DFT results

Formula & Case & Functional & Remark & Result \\
\hline
hydroxylated (-111)-oriented monoclinic HfO2 surface with 2.3 × 10¹⁴ terminal and 2.3 × 10¹⁴ bridging OH per cm² & band of the antisymmetric Hf-O stretch of O bonded to three Hf (mixed with the skeletal bend at Hf bonded to Cl and six O; one mode per cell) at the reacting site after the step O-H* + HfCl4 → O-HfCl3* + HCl, A_cell = 1.3 nm² & r2SCAN+rVV10 & such values missed their lab check in r2SCAN+rVV10; the product may have lower forms & harmonic vibrational wavenumber ν̃ 668 cm^-1; harmonic frequency with H replaced by D 681 cm^-1 \\
SiCl3OH(ads) → SiCl2OH(ads) + Cl(ads) on Si-terminated tetragonal MoSi2(112) & - & harmonic transition-state theory on optB88-vdW//rev-vdW-DF2 & the same calculation in rev-vdW-DF2 missed its lab check on barriers & log10 k_f(200 °C) in s⁻¹ 4.2; log10 k_f(300 °C) in s⁻¹ 5.6; log10 k_f(400 °C) in s⁻¹ 6.5; base-10 logarithm of the per-site reverse rate constant in s⁻¹ at 300 °C and unit coverages -3.7; log10 of the reaction probability per incident gas molecule at 300 °C -6.1 \\
4H-carborundum & C_i-C_i, 4H polytype, charge +2, Cs symmetry, atom: one of the defect's two C, with 2 C and 1 Si as neighbours & r2SCAN & - & highest single-atom vibrational wavenumber with all other atoms frozen 1511 cm^-1; middle principal Einstein frequency of the atom with the rest of the lattice held fixed 729 cm^-1; ν̃_E (softest axis, all other atoms fixed) 375 cm^-1 \\
NiSi (MnP-type), (110) twin boundary, Sn on Ni site & on the most open Ni site of the GB, 1 solute/0.68 nm² & r2SCAN & not checked against measurements & segregation energy relative to a substitutional site in bulk NiSi (negative = favorable segregation) -0.80 eV \\